Computed values

* Si: silicon with 1 F and 1 Sn added, and 3 Si removed, in charge state −1, structure 47fe9e: PBEsol energy from the start -0.26 eV